[PET-OMat-S (machine-learned potential)] ordered CdS0.6Te0.4 (Imm2): GH = 16.50 GPa, E_Hill = 43.99 GPa, VRH Poisson's ratio = 0.333, polycrystalline P-wave velocity = 3.601 km s⁻¹, aggregate shear-wave velocity VS = 1.801 km s⁻¹, Debye temperature ΘD from the average sound velocity = 194.0 K
[SevenNet-l3i5 (machine-learned potential)] PbTiAs2O8 (C2/m), +3% isotropic strain within the (010) plane: volume = 15 Å³ per atom